First-principles data

| Crystal | Symmetry | Theory | Result |
|---|---|---|---|
| RbScIn2Br6 | R-3 | r2SCAN+rVV10 | cell volume per atom 36 Å³ per atom |
| orthorhombic VNi4Ir | Cmcm, No. 63 | r2SCAN meta-GGA | d_NN(Ni–Ni) 2.31 Å; shortest V–Ir bond length 2.46 Å |